Simulation summary

formula, system, functional, remark, nuclear quadrupole coupling constant C_Q of ⁶⁷Zn [MHz], asymmetry ηQ of the quadrupole coupling tensor
amorphous InGaZnO4, "Zn atom (bonded to 4 O; to 5 O without the defect; 2.58 Å from the defect) at an O vacancy (charge +2; the missing O was bonded to 1 In and 3 Zn; nearest metals Zn at 2.0 Å, Zn at 2.1 Å, In at 2.3 Å, Zn at 2.6 Å and In at 3.2 Å)", r2SCAN, such values missed their lab check; a learned potential made the glass, -15.1, 0.49